{"compound": "bare W(110)", "system": "H2 adsorbed on a full inhibitor layer of hexafluoroacetylacetone (enol) (bound by Hhfac → C5HO2F6* + ½ H2; 2.0 per nm²), 1.48 nm² cell", "method": "r2SCAN+rVV10", "remark": "the adsorbed molecule has a nearly broken bond", "closest approach of the molecule's H to any surface W atom [Å]": 1.85, "largest relative increase in intramolecular H–H bond length on adsorption [%]": 21, "Q_Bader(adsorbate) [e]": -0.15}